First-principles data

Q: What does DFT (PBEsol) give for Cs2IBr [Fm-3m, no. 225] (+0.8% biaxial strain in the (001) plane)?
A: The ρ is 4.570 g/cm3, the mean nearest-neighbor separation is 3.821 Å, the minimum distance from I to its nearest neighbors is 3.821 Å, the d_max from I to its first coordination shell is 3.821 Å and the εzz (z normal to the (001) plane) is -0.423 %.